Calculated properties

MgHf6N8 [Fm-3m] by r²SCAN, from the optical spectrum => plasma frequency ωp of the free electrons 5.34 eV
tetragonal Li13Cr3Mn2Si10HF10 [P4mm, #99] by r²SCAN => density 3.50 g/cm^3, energy above the convex hull of competing phases 62 meV per atom, E_coh per atom 4.15 eV per atom, DOS at the Fermi level 0.14 per eV per atom
rhombohedral TlW3Re3Se8 [R3, #146], temperature: 900, bands: hse06, carriers: electrons, doping: 19 by AMSET without the carriers' screening of phonons (r²SCAN's bands fitted to HSE06's, with spin-orbit coupling) => thermoelectric power from AMSET for 10¹⁹ electrons/cm³ at 900 K -471 uV/K, AMSET-calculated power factor (PF) at 900 K, maximised over electron concentration 6.1 μW/(cm K²), AMSET power factor at 900 K and optimal electron doping along the most favourable axis 6.4 μW/(cm K²), best-to-worst-axis S²σ ratio at 900 K from AMSET, at the electron concentration that maximizes the best-axis S²σ 1.1, maximum figure of merit zT under electron doping at 900 K using an assumed lattice thermal conductivity 0.48
cubic Sc2Pt2BiSb [F-43m, #216], start: r²SCAN by GW (G₀W₀@r²SCAN) => calculated E_gap 0.19 eV
tetragonal GaSiAs [P4_12_12, #92] by r²SCANh => magnetization M 0.00 μB/atom
rhombohedral CaScC [R3m, #160] by r²SCAN => bulk modulus B0 44 GPa
orthorhombic Fe2Ga [Cmmm, #65] by r²SCAN => maximum local magnetic moment 2.79 μB, net magnetization 1.59 T, magnitude of the spin polarisation of the Fermi-level density of states 26 %, ferromagnetic stabilization energy relative to the lowest competing magnetic order 54 meV per magnetic atom
antifluorite K2O [Fm-3m], (111) surface by r²SCAN => E_vac − E_VBM 2.03 eV
orthorhombic Zn3AlSbTe3 [Pmn2_1, #31] by r²SCAN with the gap of HSE06, with independent particles => max. principal RI (λ = 633 nm) 3.15
tetragonal Mg4Ta2WAu5 [P4/mmm, #123], spin-orbit: if heavy by the bands' velocities (r²SCAN, with PBEsol's spin-orbit correction) => ħω_p (r2SCAN, incl. any SOC correction) 5.21 eV
orthorhombic ordered K0.75Li0.25Si [Pnma, #62] by r²SCAN => density 1.65 g/cm^3, energy above the convex hull of competing phases 17 meV per atom, E_coh per atom 3.01 eV per atom
orthorhombic In3TeS2Cl3 [Cmc2_1, #36] by r²SCAN+rVV10 => shear modulus G 12 GPa, elastic modulus (E) 31 GPa
tetragonal ordered NaMg0.5Cd1.5AlTe4 [P-4, #81] by Meep, on r²SCAN with the gap of HSE06 => transmittance of the wire-grid polariser at a wavelength of 248 nm 41 %
hexagonal CaAs2O6 [P6_3/mcm, #193], temperature: 300 by Boltzmann equation in the hybrid HSE06 => average lattice thermal conductivity at 300 K from the Boltzmann transport equation (HSE06) 19.98 W m⁻¹ K⁻¹, lattice thermal conductivity along the least conductive direction at 300 K (BTE, HSE06) 8.05 W m⁻¹ K⁻¹, HSE06 Boltzmann-transport lattice thermal conductivity anisotropy (highest/lowest direction) at 300 K 3.22, average phonon linewidth-to-frequency ratio at 300 K from the Boltzmann transport equation with HSE06 0.82 %, relative weight of the Wigner coherence term in κ_lat at 300 K (BTE with the HSE06 hybrid functional) 2.33 %
NaBa2Ge2 [P4/mbm] by r²SCAN => calculated E_gap 0.00 eV
Hg2SnS2Br2 [P21/c] by r²SCAN+rVV10 => shear modulus G 9 GPa, elastic modulus (E) 25 GPa